When an ultrathin sheet of ordered In0.5Ga0.5Se (biaxial strain ε∥ = +2%) is calculated with GGA-PBEsol, the energy relative to the unstrained structure is 5.648 meV atom⁻¹ and the average in-plane stress σ2D (+ tensile, − compressive) is 1.474 N/m.
When monoclinic ordered Zr0.5Ti0.5O2 (Pc, #7) (shear strain of +5.4% between the [001] and [010] directions) is calculated with GGA-PBEsol, the energy relative to the unstrained structure is 7.807 meV atom⁻¹ and the τ is 4.234 GPa.
We ran Tersoff (force field) on rhombohedral ordered Ge0.125Si0.875 (R3m, #160) ((0001) biaxial strain, ε = -1%) and found that its energy relative to the unstrained structure is 2.724 meV atom⁻¹ and its average in-plane stress (σxx + σyy)/2 (tensile > 0) is -2.166 GPa.
When orthorhombic MnFeCo2Ni4 (Pmm2, #25) (+1% axial strain in the [100] direction) is calculated with MACE-MPA-0 (machine-learned potential), the energy relative to the unstrained structure is 0.486 meV atom⁻¹ and the uniaxial stress σ (positive in tension) is 1.403 GPa.
When β-GaAlO3 (+2.4% equibiaxial strain in (010), other strain components zero) is calculated with GGA-PBE, the energy relative to the unstrained structure is 14.44 meV atom⁻¹ and the average in-plane stress (σxx + σyy)/2 (tensile > 0) is 9.367 GPa.
We ran PET-OMat-S (machine-learned potential) on tetragonal TiNiCu (I4mm, #107) (+1% axial strain in the [110] direction) and found that its energy relative to the unstrained structure is 0.938 meV atom⁻¹ and its uniaxial stress σ (positive in tension) is 2.380 GPa.
When monoclinic HfNbSi2O8 (P2, #3) (-2.4% axial strain in the [100] direction) is calculated with PET-OMAD-S (machine-learned potential), the energy relative to the unstrained structure is 3.213 meV atom⁻¹ and the uniaxial stress σ (positive in tension) is -4.027 GPa.
We ran MACE-MPA-0 (machine-learned potential) on tetragonal ordered W0.5Mo0.5O3 (P4mm, #99) (+2% equibiaxial strain in (001), other strain components zero) and found that its energy relative to the unstrained structure is 15.85 meV atom⁻¹ and its average in-plane stress (σxx + σyy)/2 (tensile > 0) is 8.436 GPa.
When tetragonal Fe5Co4Pd (P4/mmm, #123) ((001) biaxial strain, ε = -1%) is calculated with CHGNet 0.3.0 (machine-learned potential), the energy relative to the unstrained structure is 0.278 meV atom⁻¹ and the average in-plane stress (σxx + σyy)/2 (tensile > 0) is -0.394 GPa.
When Mo6SnS8 (R-3) (+1.6% biaxial strain in the (10-10) plane) is calculated with GGA-PBEsol, the energy relative to the unstrained structure is 4.058 meV atom⁻¹ and the average in-plane stress (σxx + σyy)/2 (tensile > 0) is 2.281 GPa.
We ran PET-OMat-S (machine-learned potential) on monoclinic CrTi2HfN4 (P2/m, #10) ((001) biaxial strain, ε = -0.8%) and found that its energy relative to the unstrained structure is 1.654 meV atom⁻¹ and its average in-plane stress (σxx + σyy)/2 (tensile > 0) is -3.344 GPa.
We ran Stillinger-Weber (force field) on HgZnSSe (R3m) (+2% uniaxial strain along [0001], other dimensions held) and found that its energy relative to the unstrained structure is 3.474 meV atom⁻¹ and its uniaxial stress σ (positive in tension) is 2.291 GPa.
When AlSb (F-43m) (+1.6% biaxial strain in the (001) plane, other dimensions held) is calculated with PBEsol+D3(BJ)-ATM, the energy relative to the unstrained structure is 5.623 meV atom⁻¹ and the average in-plane stress (σxx + σyy)/2 (tensile > 0) is 1.921 GPa.
We ran GGA-PBE on Ga4SbAs2P (P-42m) (+3% biaxial strain in the (001) plane, other dimensions held) and found that its energy relative to the unstrained structure is 16.70 meV atom⁻¹ and its average in-plane stress (σxx + σyy)/2 (tensile > 0) is 3.537 GPa.
We ran r2SCAN+D3(BJ) on monoclinic ordered Sb2S1.5Te1.5 (C2/m, #12) ((001) biaxial strain, ε = -2%) and found that its energy relative to the unstrained structure is 4.731 meV atom⁻¹ and its average in-plane stress (σxx + σyy)/2 (tensile > 0) is -1.339 GPa.
When Ge2As2Te5 (P-3m1) (+1.5% uniaxial strain along [11-20], other dimensions held) is calculated with LDA, the energy relative to the unstrained structure is 1.926 meV atom⁻¹ and the uniaxial stress σ (positive in tension) is 1.631 GPa.
When trigonal MgCd2ZnS4 (P3m1, #156) (-1% axial strain in the [1-100] direction) is calculated with PET-OMat-S (machine-learned potential), the energy relative to the unstrained structure is 0.388 meV atom⁻¹ and the uniaxial stress σ (positive in tension) is -0.527 GPa.
We ran Stillinger-Weber (force field) on CdHgSe2 (P-4m2) (+1% biaxial strain in the (001) plane) and found that its energy relative to the unstrained structure is 1.334 meV atom⁻¹ and its average in-plane stress (σxx + σyy)/2 (tensile > 0) is 0.756 GPa.
We ran GGA-PBE on tetragonal Ge2SiN4 (I-42d, #122) (+3% axial strain in the [100] direction) and found that its energy relative to the unstrained structure is 5.580 meV atom⁻¹ and its uniaxial stress σ (positive in tension) is 5.609 GPa.
We ran r²SCAN on orthorhombic Ba2PdO3 (Immm, #71) ((001) biaxial strain, ε = -1.5%) and found that its energy relative to the unstrained structure is 5.721 meV atom⁻¹ and its average in-plane stress (σxx + σyy)/2 (tensile > 0) is -3.355 GPa.
When CrSi2-type TaGe2 ((0001) biaxial strain, ε = +2.25%) is calculated with CHGNet 0.3.0 (machine-learned potential), the energy relative to the unstrained structure is 9.399 meV atom⁻¹ and the average in-plane stress (σxx + σyy)/2 (tensile > 0) is 3.701 GPa.
When tetragonal GeO2 (+3% equibiaxial strain in (001), other strain components zero) is calculated with rigid-ion Morse (force field), the energy relative to the unstrained structure is 28.46 meV atom⁻¹ and the average in-plane stress (σxx + σyy)/2 (tensile > 0) is 14.56 GPa.
When cubic AlB3As4 (P-43m, #215) (-4.5% equibiaxial strain in (001), other strain components zero) is calculated with GFN1-xTB (tight binding), the energy relative to the unstrained structure is 62.61 meV atom⁻¹ and the average in-plane stress (σxx + σyy)/2 (tensile > 0) is -16.42 GPa.
When trigonal WMo3S3Se5 (P3m1, #156) (shear strain of +4.5% between the [0001] and [1-100] directions) is calculated with PET-MAD-S 1.6+D3(BJ) (machine-learned potential), the energy relative to the unstrained structure is -0.549 meV atom⁻¹ and the τ is -0.309 GPa.
We ran MACE-MPA-0 (machine-learned potential) on thiospinel CuTi2S4 (Fd-3m) (-1% biaxial strain in the (001) plane) and found that its energy relative to the unstrained structure is 1.197 meV atom⁻¹ and its average in-plane stress (σxx + σyy)/2 (tensile > 0) is -1.080 GPa.
When orthorhombic HfNbTi2O8 (Pmmm, #47) ((001) biaxial strain, ε = +2%) is calculated with SevenNet-0 (machine-learned potential), the energy relative to the unstrained structure is 12.66 meV atom⁻¹ and the average in-plane stress (σxx + σyy)/2 (tensile > 0) is 8.486 GPa.
We ran MACE-MPA-0+D3(BJ) (machine-learned potential) on LiGaO2 (Pna21) (-1.5% uniaxial strain along [010], other dimensions held) and found that its energy relative to the unstrained structure is 1.155 meV atom⁻¹ and its uniaxial stress σ (positive in tension) is -2.294 GPa.
We ran PET-OMat-S (machine-learned potential) on LuInGa2O6 (P-3m1) (-2% biaxial strain in the (0001) plane) and found that its energy relative to the unstrained structure is 7.922 meV atom⁻¹ and its average in-plane stress (σxx + σyy)/2 (tensile > 0) is -5.480 GPa.
We ran CHGNet 0.3.0 (machine-learned potential) on trigonal Au2CuInSn (P3m1, #156) ((11-20) biaxial strain, ε = -1.5%) and found that its energy relative to the unstrained structure is -17.98 meV atom⁻¹ and its average in-plane stress (σxx + σyy)/2 (tensile > 0) is -0.335 GPa.
We ran GGA-PBE on orthorhombic BaTiO3 (-1.5% axial strain in the [010] direction) and found that its energy relative to the unstrained structure is 1.962 meV atom⁻¹ and its uniaxial stress σ (positive in tension) is -2.808 GPa.
We ran optB88-vdW on zinc-blende Si0.5Ge0.5 ((001) biaxial strain, ε = -0.8%) and found that its energy relative to the unstrained structure is 1.282 meV atom⁻¹ and its average in-plane stress (σxx + σyy)/2 (tensile > 0) is -1.173 GPa.
When monoclinic AgBiO2 (C2/m, #12) (+1.2% axial strain in the [001] direction) is calculated with PET-OMat-S (machine-learned potential), the energy relative to the unstrained structure is 0.454 meV atom⁻¹ and the uniaxial stress σ (positive in tension) is 0.570 GPa.